First-principles data

atomic H adsorbed on Al/Sc-terminated Al3Sc(111) precovered with 4.3 N(CH3)2 per nm² (1.16 nm² cell) was studied in rev-vdW-DF2, where its shortest H-Al distance (adsorbate H, surface Al) equals 1.87 Å and its shortest H-Sc distance (adsorbate H, surface Sc) equals 2.03 Å.